{"compound": "methylated amorphous SiO2 (a model of SiOCH), with 2.8 Si-CH3 and 1.4 OH per nm²", "system": "reaction O-H* + Ru(EtCp)(NC4H4) → O-Ru(EtCp)* + pyrrole (Ru(EtCp)(NC4H4) = (ethylcyclopentadienyl)(pyrrolyl)ruthenium) at a full inhibitor layer of bis(dimethylamino)dimethylsilane (bound by SiMe2(NMe2)2 + H* → SiC4H12N* + C2H7N; 0.7 per nm²), 1.45 nm² cell, gas at 10 Pa", "method": "transition-state theory on optB88-vdW//r²SCAN+rVV10", "remark": "not checked against measurements; from a constrained structure, not a true saddle; one patch of a glass that a learned potential made; the slab may have a lower form; the true top may be higher; with estimated vibrations", "Arrhenius activation energy of the reaction from the adsorbed state at 250 °C [eV]": 1.10, "log10 of the forward rate constant from the adsorbed state (s⁻¹) at 250 °C": 1.2, "log10(k_rev/s⁻¹) at 250 °C": 11.3, "log10 γ (γ = reaction probability per collision) at 250 °C": -10.4}
{"compound": "clean Ru(0001)", "system": "reaction Ru(dmbd)(CO)3 → C9H9O3Ru* + H* (by C-H scission; Ru(dmbd)(CO)3 = tricarbonyl(2,3-dimethylbutadiene)ruthenium) at a full inhibitor layer of acetylacetone (enol) (bound by Hacac → C5H7O2* + ½ H2; 2.5 per nm²), lateral cell area 1.57 nm², under 10 Pa of gas", "method": "transition-state theory on rev-vdW-DF2//r²SCAN+rVV10", "remark": "not checked against measurements; an unconfirmed saddle; its electronic state is in doubt; with estimated vibrations", "Arrhenius activation energy of the reaction from the adsorbed state at 250 °C [eV]": 1.74, "log10 of the forward rate constant from the adsorbed state (s⁻¹) at 250 °C": -5.0, "log10 γ (γ = reaction probability per collision) at 250 °C": -18.2}
{"compound": "a-HfO2 (6.7 OH/nm²)", "system": "reaction [C2H5O]* + Ru(EtCp)2 → EtCp* + [C2H5O]Ru(EtCp) (Ru(EtCp)2 = bis(ethylcyclopentadienyl)ruthenium) at a full inhibitor layer of ethanol (bound by EtOH + OH* → C2H5O* + H2O; 5.9 per nm²), lateral cell area 1.19 nm², under 10 Pa of gas", "method": "transition-state theory on HSE06-D3(BJ)//r²SCAN+rVV10", "remark": "not checked against measurements; an inhibitor lifts off the surface, over an unknown barrier; from a constrained structure, not a true saddle; one patch of a glass that a learned potential made; with estimated vibrations", "Arrhenius activation energy of the reaction from the adsorbed state at 250 °C [eV]": 5.16, "log10 of the forward rate constant from the adsorbed state (s⁻¹) at 250 °C": -37.3, "log10 γ (γ = reaction probability per collision) at 250 °C": -48.3}
{"compound": "OH- and NH-terminated β-Si3N4(0001) (6.0 OH/nm², 6.0 NH/nm²)", "system": "reaction OH* + AcOH → OAc* + H2O (AcOH = acetic acid), lateral cell area 1.50 nm², under 10 Pa of gas", "method": "transition-state theory on HSE06-D3(BJ)//r²SCAN+rVV10", "remark": "r2SCAN+rVV10 missed its lab check on sticking probabilities; the slab has a lower form", "Arrhenius activation energy of the reaction from the adsorbed state at 250 °C [eV]": 1.74, "log10 of the forward rate constant from the adsorbed state (s⁻¹) at 250 °C": -5.2, "log10(k_rev/s⁻¹) at 250 °C": 0.4, "log10 γ (γ = reaction probability per collision) at 250 °C": -15.3}
{"compound": "bare TiN(100)", "system": "reaction SiMe3Cl → SiMe3* + Cl* (SiMe3Cl = chlorotrimethylsilane), 1.16 nm² cell, gas at 10 Pa", "method": "transition-state theory on optB88-vdW//r²SCAN+rVV10", "remark": "r2SCAN+rVV10 missed its lab check on sticking probabilities; its electronic state is in doubt", "Arrhenius activation energy of the reaction from the adsorbed state at 250 °C [eV]": 0.86, "log10 of the forward rate constant from the adsorbed state (s⁻¹) at 250 °C": 4.1, "log10(k_rev/s⁻¹) at 250 °C": 2.3, "log10 of the site-normalised forward rate (s⁻¹) at 250 °C, reverse step neglected": -1.9}
{"compound": "a-Al2O3 (7.2 OH/nm²)", "system": "reaction O-H* + Mo(MeCp)(CO)2(NO) → O-Mo(CO)2(NO)* + MeCpH (Mo(MeCp)(CO)2(NO) = dicarbonyl(methylcyclopentadienyl)(nitrosyl)molybdenum) at a full inhibitor layer of (dimethylamino)trimethylsilane (bound by SiMe3(NMe2) + H* → SiC3H9* + C2H7N; 2.7 per nm²), lateral cell area 1.11 nm², under 10 Pa of gas", "method": "transition-state theory on r²SCAN+rVV10", "remark": "not checked against measurements; from a constrained structure, not a true saddle; one patch of a glass that a learned potential made; the slab has a lower form; with estimated vibrations", "Arrhenius activation energy of the reaction from the adsorbed state at 250 °C [eV]": 2.41, "log10(ν / s⁻¹) of the reaction out of the adsorbed state at 250 °C": 11.7, "log10 of the forward rate constant from the adsorbed state (s⁻¹) at 250 °C": -11.5, "log10(k_rev/s⁻¹) at 250 °C": 12.3, "log10 γ (γ = reaction probability per collision) at 250 °C": -23.2}
{"compound": "clean W(110)", "system": "reaction Mo(MeCp)(CO)2(NO) → O* + C8H7MoNO2* (Mo(MeCp)(CO)2(NO) = dicarbonyl(methylcyclopentadienyl)(nitrosyl)molybdenum) at a full inhibitor layer of acetic acid (bound by AcOH → C2H3O2* + ½ H2; 7.4 per nm²), less one molecule per cell,, lateral cell area 1.48 nm², under 10 Pa of gas", "method": "transition-state theory on rev-vdW-DF2//r²SCAN+rVV10", "remark": "not checked against measurements; with estimated vibrations", "Arrhenius activation energy of the reaction from the adsorbed state at 250 °C [eV]": 1.76, "log10 of the forward rate constant from the adsorbed state (s⁻¹) at 250 °C": -8.1, "log10 γ (γ = reaction probability per collision) at 250 °C": -23.0}